First-principles data

Cd1 S4 Zn3 (P$\bar{4}$3m, no. 215), (3 3 1) slab by r2SCAN+rVV10 (remark: may be polar) → surface energy σ 0.82 J/m²